Simulation summary

Calculations on Li₃Mn₂(PO₄)₃ (space group Cc, #9) with r²SCAN+U yield a density of 3.20 g/cm³ and a ΔE vs. competing phases of 31 meV per atom.
Calculations on Ti2VH7 (space group Cmcm) with DFT (r2SCAN) yield a density of 4.08 g/cm³, an atomization energy per atom of 3.38 eV/atom and a DOS at the Fermi level of 0.281 per eV per atom.
In experiments on SrRh2 (Fd-3m), the density is 8.605 g/cm³ (Cu2Mg type (C15)). Calculations on SrRh2 (space group Fd-3m) with DFT-PBEsol yield a density of 8.80 g/cm³ and a DOS at the Fermi level of 1.41 per eV per atom.
Calculations on BaLu2O4 (space group Fd-3m) with DFT (r2SCAN) yield a density of 7.81 g/cm³, a ΔE vs. competing phases of 45 meV per atom and an atomization energy per atom of 6.68 eV/atom.
With DFT (r2SCAN), we obtain for Mn₂O(AsO₄) (space group C2/c, #15) a density of 4.47 g/cm³, a ΔE vs. competing phases of 49 meV per atom and an atomization energy per atom of 4.69 eV/atom.
Calculations on Mn₆NiSb₆ (space group P6̄2m, #189) with DFT (r2SCAN) yield a density of 7.07 g/cm³, a ΔE vs. competing phases of 65 meV per atom, an atomization energy per atom of 3.23 eV/atom and a DOS at the Fermi level of 0.41 per eV per atom.
Calculations on CaCuO(PO₄) (space group C2/c, #15) with DFT (r2SCAN) yield a density of 3.94 g/cm³, a ΔE vs. competing phases of 75 meV per atom, an atomization energy per atom of 5.13 eV/atom and a DOS at the Fermi level of 0.17 per eV per atom.
Calculations on Y₃Mg₂TiS₈ (space group R3̄m, #166) with DFT (r2SCAN) yield a density of 3.13 g/cm³, a ΔE vs. competing phases of 47 meV per atom and an atomization energy per atom of 5.17 eV/atom.